First-principles data

Zr2PN [P63/mmc] was studied in PBEsol, where its ΔHf equals -1.64 eV/atom.